compound, symmetry, system, method, remark, result
NiZn₄Cu₂, I4/mmm, -, r2SCAN meta-GGA, -, D_calc 7.906 g/cm3; average nearest-neighbor distance 2.515 angstrom; cell parameter a 5.276 angstrom; c-axis lattice parameter 6.751 angstrom; average distance from the Zn site to its 10 nearest neighbors 2.564 angstrom
GaTaO₄ (gallium tantalate), Cmmm, uniaxial strain ∥ [100]: +3%, r2SCAN meta-GGA, -, softest optical mode frequency at q = 0 (negative if unstable) 109.9 cm⁻¹; directionally averaged lattice thermal conductivity κL at room temperature 15.88 W m⁻¹ K⁻¹; directionally averaged lattice thermal conductivity at room temperature without isotope scattering 15.92 W m⁻¹ K⁻¹
Nb₂Pt, P4/nmm, -, r2SCAN meta-GGA, -, N(E) within ~0.4 eV of EF 0.775 states/eV per atom
Cs₂Te₅, C2/m, -, DFT-LDA, without LO-TO splitting, top zone-centre optical mode 144 cm⁻¹
Ge₂S₃Se, Pm, -, r2SCAN+rVV10, doubtful, conduction-band effective mass 0.43 m₀
PdRh₂, I4/mmm, -, DFT-LDA, -, softest optical mode frequency at q = 0 (negative if unstable) 143.0 cm⁻¹
Ta₂Nb₂CN, Pm, -, DFT (PBEsol), -, bulk modulus B 262 GPa
PdCo₈, I4/mmm, +2% equibiaxial strain in (001), HSEsol, "doubtful: the cells may be in different spin or electronic states, so their differences needn't come from the stated change", volume 11.7 A^3/atom
HgCd₂S₂Se, R3m, -, DFT (PBEsol), -, Hill shear modulus 15.75 GPa; polycrystalline Young's modulus (Hill) 43.29 GPa; C11 79.71 GPa; C12 49.15 GPa; C13 42.07 GPa; C33 89.50 GPa
Mg4TeS3, P-43m, -, AM05, -, enthalpy of mixing ΔH_mix from the F4̄3m end members MgTe and MgS 43.26 meV/atom
CaRhSi, P4/nmm, -, r2SCAN meta-GGA, -, softest optical mode frequency at q = 0 (negative if unstable) 162.6 cm⁻¹
FeCu₃C₆N₆, P3̄1m, -, PBEsol+SOC, -, N(E) within ~0.4 eV of EF 0.475 states/eV per atom; largest on-site spin moment 0.541 Bohr magnetons; largest absolute orbital contribution to an atom's magnetic moment 0.086 Bohr magnetons
AgLa₂Y, P4mm, -, HSE06 hybrid DFT, -, calculated bandgap 0.00 eV
ScZrTi₂P₂, I4mm, -, PET-MAD-S 1.6 (machine-learned potential), -, heat of formation -1.27 eV/atom
orthorhombic copper germanium selenide, -, -0.5% equibiaxial strain in (010), r2SCAN meta-GGA, -, N(E) within ~0.2 eV of EF 0.120 states/eV per atom; E_strain 0.419 meV/atom; avg. in-plane stress (+ = tension) -0.637 GPa
Au₃SnSb₂, I4/mmm, -, SG4, -, volume 22.4 A^3/atom